DFT results

GaInTe₃, 2D form by PBEsol+SOC (remark: doubtful) => work function φ 5.19 eV
HfZr2Se5Te, sheet by PBEsol => work function φ 5.08 eV